Calculated properties

At the HSE03 level, the (100) surface plane of tetragonal InK₃Br₄ [#139] (film 6.5 angstroms in thickness) shows an electron affinity of 1.40 eV. According to HSE06 hybrid DFT, the (001) surface plane of cubic FeYF₆ [#225] (film 4.1 angstroms in thickness) has a calculated band gap of 4.22 eV. At the HSE06 hybrid DFT level, the (10-10) surface plane of hexagonal InCu₃Au₂ [#189] (film 12.7 angstroms in thickness) (remark: doubtful: the cells may differ in a second way, such as a distortion that only some of them made, so their differences needn't come from the stated change) shows a density of states within about 0.2 eV of the Fermi level of 0.252 states/eV per atom. According to mBEEF, the (100) surface plane of tetragonal FeHfGe [#139] (film 3.7 angstroms in thickness) (remark: doubtful: it includes the strain energy of another functional's geometry) has a surface energy of 2.20 J/m2. At the HSE06 hybrid DFT level, the (110) surface plane of cubic PdBi₂ [#225] (film 7.2 angstroms in thickness) shows a density of states within about 0.2 eV of the Fermi level of 0.338 states/eV per atom. According to r2SCAN meta-GGA, NaLi2AcP2 [P-3m1] has a lattice constant a of 4.407 Å and a lattice constant c of 7.252 Å. At the r2SCAN meta-GGA level, trigonal Ga₃InN₂As₂ [#156] shows a lowest optical phonon at the zone centre (negative if imaginary) of 34.68 cm⁻¹. At the HSE06 hybrid DFT level, a freestanding sheet of TlMoOCl₄ shows an ionization energy of 7.28 eV. At the r2SCAN+rVV10+SOC level, a neutral vacant lead site (site 3 of 3) in monoclinic SnPb₅S₆ [#12] (36-atom supercell, referenced to the pure elements) (remark: doubtful: it includes the strain energy of another functional's geometry) shows a formation energy of 1.67 eV. At the r2SCAN+SOC level, Nb substituting for Ta in TaWSi [Pnma] (1 in 8) shows a substitution energy of -0.15 eV. According to SCAN+rVV10, the (001) surface plane of orthorhombic TaTiB₃ [#63] (film 10.7 angstroms in thickness) has a density of states within about 0.2 eV of the Fermi level of 0.287 states/eV per atom. At the EAM (force field) level, orthorhombic Ni₂Pt₃Co₃ [#71] shows a shear modulus (Hill average) of 59.16 GPa, a Young's modulus (Hill average) of 162.2 GPa, a Poisson's ratio (Hill average) of 0.371, a longitudinal speed of sound in a polycrystal of 4.397 km/s, a transverse speed of sound in a polycrystal of 1.990 km/s and an elastic Debye temperature of 290.1 K. According to HSE06 hybrid DFT, a neutral vacant cobalt site (site 1 of 2) in rhombohedral BiCo₂MgO₆ [#146] (40-atom supercell, referenced to the pure elements) (remark: doubtful: it includes the strain energy of another functional's geometry) has a formation energy of 3.43 eV. At the r2SCAN meta-GGA level, a (001) film of Y2PtSi (about 7 Å thick (on the ordered crystal's own axes), with Lu for the outermost Y) shows a density of states within about 0.2 eV of the Fermi level of 0.350 states/eV per atom. At the r2SCAN meta-GGA level, the (11-20) surface plane of rhombohedral Ga₄InP₂Sb₃ [#160] (film 4.2 angstroms in thickness) shows a mean distance to the nearest neighbour of 2.443 Å, a distance between the film's outermost nuclei of 2.898 Å and a shortest distance between two atoms of 2.289 Å. According to r2SCAN+SOC, the (001) surface plane of monoclinic W₂Ti₂C₃ [#12] (film 15.4 angstroms in thickness) has a density of states within about 0.2 eV of the Fermi level of 0.401 states/eV per atom.